Simulation summary

Formula	Space group	Method	Formation energy [eV/atom]
VMoS4F	P-1	r2SCAN+rVV10	-1.3